Calculations on a lanthanum dopant on a tungsten site (LaW) in tungsten carbide (P-6m2) with optB86b-vdW on r2SCAN geometries (remark: not checked against measurements; may not be converged with the cell's size) yield a defect formation energy of dissolved La, chemical potentials fixed by bulk La and bulk W of 6.72 eV.
Calculations on Cu on Si's site in Ni2Si (Pnma) (rich limits set by the pure elements or spontaneous vacancies, ignoring other compounds) with PBEsol on r2SCAN geometries (remark: not checked against measurements) yield a heat of solution of bulk copper at the Ni-rich limit of -0.31 eV and a heat of solution of bulk copper at the Si-rich limit of 1.56 eV.
With DFT-r2SCAN, we obtain for an oxygen interstitial defect (O_i) in vanadium disilicide (P6222) (most favorable position, O surrounded by 2 Si and 2 V atoms, supplied by H2O decomposition with H2 evolution) (remark: not checked against measurements) an energy of solution ΔE_sol (ZPE not included) of 2.66 eV and a heat of solution with zero-point correction of 2.47 eV.
With DFT-r2SCAN, we obtain for a silver dopant on a silicon site (AgSi) in titanium monosilicide (Pnma) (remark: not checked against measurements) a defect formation energy of dissolved Ag, chemical potentials fixed by bulk Ag and bulk Si of 2.58 eV.